Calculated properties

r2SCAN run on KInTe2 (space group I4/mcm) finished: theoretical smallest direct gap = 1.57 eV
G0W0 from r2SCAN (with r2SCAN's spin-orbit coupling added) run on CsBi2F7 (space group P-3m1) finished: theoretical spin-orbit-corrected G0W0 minimum direct gap = 6.71 eV, theoretical energy difference between the lowest direct and fundamental quasiparticle gaps (G₀W₀ including spin–orbit coupling) = 0.13 eV
r2SCAN+U run on Ruddlesden-Popper K3Co2F7 finished: formation energy per atom = -2.7 eV per atom
r2SCAN run on CdSbO2Cl (space group Pbcm) finished: formation energy per atom = -1.4 eV per atom